{"compound": "PtAl2", "space_group": "Fm-3m", "system": "Ga on Al's site, rich limits set by the pure elements or spontaneous vacancies, ignoring other compounds", "method": "optB86b-vdW on r2SCAN geometries", "remark": "not checked against measurements", "defect formation energy of dissolved Ga, Pt-rich chemical potentials, bulk Ga reference [eV]": -0.85, "defect formation energy of dissolved Ga, Al-rich chemical potentials, bulk Ga reference [eV]": 0.48}
{"compound": "TiAl3 (titanium trialuminide)", "space_group": "I4/mmm", "system": "substitutional Cr impurity at the Ti site (CrTi), chemical potentials bounded by the elemental phases or spontaneous vacancy formation, competing compounds not considered", "method": "RPBE on r2SCAN geometries", "remark": "not checked against measurements", "defect formation energy of dissolved Cr, Ti-rich chemical potentials, bulk Cr reference [eV]": 1.14, "defect formation energy of dissolved Cr, Al-rich chemical potentials, bulk Cr reference [eV]": -0.42}
{"compound": "Hf atom dissolved interstitially in amorphous W50Si20N30", "system": "initially placed in the largest voids and relaxed, averaged over sites", "method": "PBEsol on r2SCAN geometries", "remark": "not checked against measurements; a learned potential made the glass; the glass settled further at some sites", "solution energy relative to bulk Hf [eV]": -1.86}
{"compound": "Ti atom dissolved interstitially in amorphous AlN", "system": "charge state +4, EF at midgap, averaged over the lowest-energy site of each cell", "method": "HSE06 on r2SCAN geometries", "remark": "not checked against measurements; a learned potential made the glass", "E_sol (ref. free Ti atom) [eV]": -3.47}
{"compound": "V2N (divanadium nitride)", "space_group": "P-31m", "system": "substitutional Ir impurity at the N site (Ir_N), most stable of the symmetry-inequivalent sites, chemical-potential limits from the pure elements or the onset of spontaneous vacancies, other compounds neglected", "method": "r2SCAN meta-GGA", "remark": "not checked against measurements", "defect formation energy of dissolved Ir, V-rich chemical potentials, bulk Ir reference [eV]": 3.03, "defect formation energy of dissolved Ir, N-rich chemical potentials, bulk Ir reference [eV]": 6.31}
{"compound": "additional Ag atom in porous low-k organosilicate (SiCOH) containing two CH3 groups for every three Si", "system": "charge state +2, EF at midgap, averaged over the lowest-energy site of each cell", "method": "DD-PBE0 on r2SCAN geometries", "remark": "not checked against measurements; the glass is a bond-switching model; this method may prefer other sites", "E_sol (ref. free Ag atom) [eV]": 2.45}
{"compound": "TaSi2 (tantalum disilicide)", "space_group": "P6222", "system": "V_Ta–Cl complex, Cl coordinated by 5 Si and 1 Ta, vacancy formation energy included, Cl referenced to Cl2 gas and removed Ta to elemental Ta", "method": "r2SCAN+rVV10 on rescaled r2SCAN geometries", "remark": "not checked against measurements", "energy of solution ΔE_sol (ZPE not included) [eV]": 5.76, "solution energy including r2SCAN zero-point energy [eV]": 5.79}
{"compound": "NbAl3 (niobium trialuminide)", "space_group": "I4/mmm", "system": "substitutional Si impurity at the Nb site (SiNb)", "method": "PBEsol on r2SCAN geometries", "remark": "not checked against measurements", "Si impurity formation energy, referenced to bulk Si and bulk Nb [eV]": 3.75}
{"compound": "CoSi2 (cobalt disilicide)", "space_group": "Fm-3m", "system": "substitutional Sb impurity at the Co site (SbCo)", "method": "optB86b-vdW on r2SCAN geometries", "remark": "not checked against measurements", "Sb impurity formation energy, referenced to bulk Sb and bulk Co [eV]": 4.02}
{"compound": "Hf atom dissolved interstitially in amorphous Ti42Si8N50", "system": "initially placed in the largest voids and relaxed, averaged over sites", "method": "RPBE on r2SCAN geometries", "remark": "not checked against measurements; a learned potential made the glass; the glass settled further at some sites", "solution energy relative to bulk Hf [eV]": -1.09}
{"compound": "Ni2Si (dinickel silicide)", "space_group": "Pnma", "system": "substitutional Pd impurity at the Ni site (PdNi), most stable of the symmetry-inequivalent sites, chemical-potential limits from the pure elements or the onset of spontaneous vacancies, other compounds neglected", "method": "RPBE on r2SCAN geometries", "remark": "not checked against measurements", "defect formation energy of dissolved Pd, Ni-rich chemical potentials, bulk Pd reference [eV]": 0.12, "defect formation energy of dissolved Pd, Si-rich chemical potentials, bulk Pd reference [eV]": -0.65}
{"compound": "NiSi (nickel monosilicide)", "space_group": "Pnma", "system": "V_Si–Br complex, Br with 6 Ni and 2 Si neighbors, incl. vacancy formation, μ_Br from HBr with H2 released, μ_Si from pure Si", "method": "r2SCAN meta-GGA", "remark": "not checked against measurements", "energy of solution ΔE_sol (ZPE not included) [eV]": 3.72, "ZPE-corrected solution energy [eV]": 3.73}
{"compound": "Ta4N5", "space_group": "I4/m", "system": "substitutional Rh impurity at the N site (RhN), most stable of the symmetry-inequivalent sites, chemical-potential limits from the pure elements or the onset of spontaneous vacancies, other compounds neglected", "method": "PBEsol on r2SCAN geometries", "remark": "not checked against measurements", "defect formation energy of dissolved Rh, Ta-rich chemical potentials, bulk Rh reference [eV]": 1.13, "defect formation energy of dissolved Rh, N-rich chemical potentials, bulk Rh reference [eV]": 3.40}
{"compound": "an extra Ni atom in amorphous ZrO2", "system": "charge 0, mean over cells' lowest sites", "method": "r2SCAN+rVV10 on r2SCAN geometries", "remark": "not checked against measurements; a learned potential made the glass", "solution energy relative to bulk Ni [eV]": 1.36, "E_sol (ref. free Ni atom) [eV]": -3.49}
{"compound": "RhSi (rhodium silicide)", "space_group": "Pnma", "system": "substitutional Mo impurity at the Si site (MoSi), chemical potentials bounded by the elemental phases or spontaneous vacancy formation, competing compounds not considered", "method": "r2SCAN meta-GGA", "remark": "not checked against measurements", "defect formation energy of dissolved Mo, Rh-rich chemical potentials, bulk Mo reference [eV]": 1.90, "defect formation energy of dissolved Mo, Si-rich chemical potentials, bulk Mo reference [eV]": 3.59}
{"compound": "Ti (titanium)", "space_group": "P63/mmc", "system": "interstitial Cl (Cl_i), energetically preferred site, Cl with 6 neighboring Ti, referenced to Cl2 gas", "method": "r2SCAN meta-GGA", "remark": "not checked against measurements", "energy of solution ΔE_sol (ZPE not included) [eV]": -0.68, "ZPE-corrected solution energy [eV]": -0.63}
{"compound": "AuAl2", "space_group": "Fm-3m", "system": "V on Au's site, rich limits set by the pure elements or spontaneous vacancies, ignoring other compounds", "method": "r2SCAN meta-GGA", "remark": "not checked against measurements", "defect formation energy of dissolved V, Au-rich chemical potentials, bulk V reference [eV]": 3.30, "defect formation energy of dissolved V, Al-rich chemical potentials, bulk V reference [eV]": 1.85}
{"compound": "HfB2 (hafnium diboride)", "space_group": "P6/mmm", "system": "substitutional Ca impurity at the Hf site (CaHf), chemical potentials bounded by the elemental phases or spontaneous vacancy formation, competing compounds not considered", "method": "PBEsol on r2SCAN geometries", "remark": "not checked against measurements; may not be converged with the cell's size", "defect formation energy of dissolved Ca, Hf-rich chemical potentials, bulk Ca reference [eV]": 2.56, "defect formation energy of dissolved Ca, B-rich chemical potentials, bulk Ca reference [eV]": -0.68}
{"compound": "Ni atom dissolved interstitially in amorphous Nb2O5", "system": "charge state 0, ground-state site in each structural model, averaged over models", "method": "r2SCAN+rVV10 on r2SCAN geometries", "remark": "not checked against measurements; a learned potential made the glass; charge or spin leaves the guest in some cells; an electronic state is unsure", "solution energy relative to bulk Ni [eV]": 0.94, "E_sol (ref. free Ni atom) [eV]": -3.91}
{"compound": "SiOₓ (amorphous, x = 1.5, cell formula Si44O66)", "system": "one NH3 molecule, min.-energy site, 1 cell, d(center–nearest atom) = 2.45 Å in pristine glass, min. contact d(N···Si) = 2.10 Å", "method": "rev-vdW-DF2 on r2SCAN+rVV10 geometries", "remark": "not checked against measurements; the glass is a bond-switching model", "E(host + dissolved gas) − E(host) − E(free gas) [eV]": -0.68}
{"compound": "IrSi (iridium monosilicide)", "space_group": "Pnma", "system": "V_Si–Cl complex, Cl coordinated by 6 Ir and 2 Si, vacancy formation energy included, Cl referenced to Cl2 gas and removed Si to elemental Si", "method": "RPBE on rescaled r2SCAN geometries", "remark": "not checked against measurements", "energy of solution ΔE_sol (ZPE not included) [eV]": 3.96, "solution energy including r2SCAN zero-point energy [eV]": 3.98}
{"compound": "RhAl", "space_group": "Pm-3m", "system": "Ge on Rh's site, rich limits set by the pure elements or spontaneous vacancies, ignoring other compounds", "method": "RPBE on r2SCAN geometries", "remark": "not checked against measurements", "defect formation energy of dissolved Ge, Rh-rich chemical potentials, bulk Ge reference [eV]": 3.33, "defect formation energy of dissolved Ge, Al-rich chemical potentials, bulk Ge reference [eV]": 1.74}
{"compound": "Pt atom dissolved interstitially in amorphous Ta4N", "system": "initially placed in the largest voids and relaxed, averaged over sites", "method": "RPBE on r2SCAN geometries", "remark": "not checked against measurements; a learned potential made the glass", "solution energy relative to bulk Pt [eV]": -1.60}
{"compound": "organosilicate glass (SiCOH) with CH3/Si = 1 (Si22C22O33H66 model)", "system": "one Kr atom, min.-energy site, 1 cell, d(center–nearest atom) = 2.14 Å in pristine glass, min. contact d(Kr···H) = 2.91 Å", "method": "PBE0-D3(BJ) on r2SCAN+rVV10 geometries", "remark": "not checked against measurements; the glass is a bond-switching model", "E(host + dissolved gas) − E(host) − E(free gas) [eV]": -0.20}
{"compound": "TiSi", "space_group": "Pnma", "system": "Mn on Ti's site, rich limits set by the pure elements or spontaneous vacancies, ignoring other compounds", "method": "r2SCAN meta-GGA", "remark": "not checked against measurements", "defect formation energy of dissolved Mn, Ti-rich chemical potentials, bulk Mn reference [eV]": 1.69, "defect formation energy of dissolved Mn, Si-rich chemical potentials, bulk Mn reference [eV]": 0.08}
{"compound": "amorphous HfAl2O5", "system": "one N2 molecule, at one cell's lowest site, centred 0.98 Å from the nearest atom of the undisturbed glass, closest contact N to Hf 2.36 Å", "method": "PBE0-D3(BJ) on r2SCAN+rVV10 geometries", "remark": "not checked against measurements; a learned potential made the glass; bonds of the glass change; for the intact gas, which may also react with the glass", "E(host + dissolved gas) − E(host) − E(free gas) [eV]": 0.97}
{"compound": "MoP (molybdenum phosphide)", "space_group": "P-6m2", "system": "interstitial O (O_i), energetically preferred site, O with 3 Mo and 6 P neighbors, referenced to O2 gas", "method": "r2SCAN meta-GGA", "remark": "not checked against measurements", "energy of solution ΔE_sol (ZPE not included) [eV]": 0.24, "ZPE-corrected solution energy [eV]": 0.28}
{"compound": "ZrC", "space_group": "Fm-3m", "system": "F trapped at a vacancy of Zr, F next to 5 Zr and 2 C, host C displaced off the lattice sites, including the vacancy's formation, F taken from F2 gas, removed Zr referred to the pure element", "method": "r2SCAN meta-GGA", "remark": "not checked against measurements", "energy of solution ΔE_sol (ZPE not included) [eV]": 2.59, "ZPE-corrected solution energy [eV]": 2.61}
{"compound": "Sc2O3 with an amorphous structure", "system": "one N2 molecule, min.-energy site, 1 cell, d(center–nearest atom) = 0.87 Å in pristine glass, min. contact d(N···Sc) = 2.30 Å", "method": "PBE0-D3(BJ) on r2SCAN+rVV10 geometries", "remark": "not checked against measurements; a learned potential made the glass; bonds of the glass change; for the intact gas, which may also react with the glass", "E(host + dissolved gas) − E(host) − E(free gas) [eV]": 2.09}
{"compound": "Ni interstitial in a-SiBCN with 8% H", "system": "charge state 0, ground-state site in each structural model, averaged over models", "method": "r2SCAN+rVV10 on r2SCAN geometries", "remark": "not checked against measurements; the glass is a bond-switching model; the guest binds to a flaw of the glass in some cells; the glass settled further in some cells", "solution energy relative to bulk Ni [eV]": 0.27, "E_sol (ref. free Ni atom) [eV]": -4.58}
{"compound": "excess Ge atom dissolved in P-doped SiO2 glass with P:Si of 1:8", "system": "charge state +1, EF at midgap, averaged over the lowest-energy site of each cell", "method": "DD-PBE0 on r2SCAN geometries", "remark": "not checked against measurements; the glass is a bond-switching model; the glass settled further in some cells", "E_sol (ref. free Ge atom) [eV]": -1.70}
{"compound": "Ni2Al3", "space_group": "P-3m1", "system": "substitutional Nb impurity at the Ni site (NbNi)", "method": "r2SCAN meta-GGA", "remark": "not checked against measurements; may not be converged with the cell's size", "Nb impurity formation energy, referenced to bulk Nb and bulk Ni [eV]": 3.95}